Computed values

| formula | case | method | remark | result |
|---|---|---|---|---|
| non-crystalline In–Ga–Zn oxide with [In]:[Ga]:[Zn] = 1:4:1 | O atom (bonded to 3 Ga; 2.77 Å from the defect) at an O vacancy holding one H (charge -1; as H on metal; the missing O was bonded to 1 In, 1 Ga and 1 Zn; nearest metals Ga at 1.7 Å, In at 2.0 Å, Zn at 2.2 Å, Ga at 3.2 Å and Ga at 3.7 Å) | HSE06 on r²SCAN geometries | such values missed their lab check; a learned potential made the glass; metals trap two of the electrons, and in HSE06 such forms are almost never as stable as charge +1 | ¹⁷O C_Q 5.85 MHz |
| non-crystalline In–Ga–Zn oxide with [In]:[Ga]:[Zn] = 1:1:2 | Zn atom (bonded to 5 O; 3.37 Å from the defect) at an O vacancy (charge +2; the missing O was bonded to 2 In, 1 Ga and 1 Zn; nearest metals In at 2.3 Å, Zn at 2.5 Å, Ga at 2.8 Å, In at 2.8 Å and Ga at 3.0 Å) | HSE06 on r²SCAN geometries | such values missed their lab check; a learned potential made the glass; the sign means little, as η is near 1 | nuclear quadrupole coupling constant C_Q of ⁶⁷Zn 16.9 MHz |